DFT results

Mn3FeAl4 in I4/mmm was studied in DFT-r2SCAN, where its density equals 5.00 g/cm³, its energy above competing phases equals 2 meV/atom, its cohesive energy equals 3.90 eV/atom and its states at Fermi level equals 0.59 per eV per atom.
A Cu_i center in ZrPbO3 in No. 55 was studied in BEEF-vdW (remark: may include the filling of a band), where its binding energy of one added Cu atom equals -3.18 eV.
V at infinite dilution in Zr2YN3 in No. 139 was studied in DFT-r2SCAN, where its heat of solution of V equals -0.81 eV, its heat of solution of V at saturation equals 0.42 eV and its change of volume by one atom of V equals -9.2 Å³.
Ag16InGa7Al8S32 in I-4 was studied in r²SCANh, where its density equals 4.30 g/cm³ and its energy above competing phases equals 2 meV/atom.
An In_Ru center in ordered RuSe0.5S1.5 in No. 4 was studied in the study of a defect (r²SCAN, against HSE06's band edges), where its defect's formation energy in mid-gap, under the growth that favours it equals 1.20 eV and its defect's formation energy in mid-gap on its cheapest site, under the growth that favours it equals 1.20 eV.
a Ba6SrZrB6O18(10-11) slab in No. 148 was studied in band alignment in G0W0 (on r²SCAN's bands) (remark: from the mean of two faces 2.0 eV apart), where its ionisation energy by G0W0 equals 6.83 eV and its electron affinity by G0W0 equals -0.23 eV.
a NiHf3Ge3(20-1) slab in No. 12 (treated as non-magnetic) was studied in DFT-PBEsol, where its surface energy equals 1.70 J/m2.
Within r²SCAN+D4, a Tm3N2(0001) slab in No. 164 is found to have a surface energy of 1.39 J/m2.
Within DFT-r2SCAN, HfSmF7 in No. 14 is found to have a shear modulus of 32 GPa and a Young's modulus of 79 GPa.
a Ni2NbB2(110) slab in No. 139 was studied in DFT-r2SCAN, where its surface energy equals 2.95 J/m2.
Rh2O3(II) was studied in DFT-r2SCAN, where its shear modulus equals 124 GPa and its Young's modulus equals 320 GPa.
Within r²SCAN+rVV10, MnNa2O3 in No. 12 is found to have a density of 4.06 g/cm³, an energy above competing phases of -79 meV/atom and a cohesive energy of 4.42 eV/atom.
Within a search for hops corrected in HSE06 (with a learned potential, which alone relaxed some or all structures), Sr3CaSi2O8 in C2/c is found to have a migration barrier for interstitial Cu along the easiest path, by HSE06 of 0.297 eV.
Within DFT-r2SCAN, a Ti3Zr12HfBa16O48(110) slab in No. 107 is found to have a surface energy of 1.16 J/m2.
Within DFT-r2SCAN, the (110) surface of Nb2WB2 in P4/mbm is found to have a surface energy of 3.63 J/m2.
Within r²SCAN+rVV10, the (100) surface of AgPS in I-4 is found to have a surface energy of 0.28 J/m2.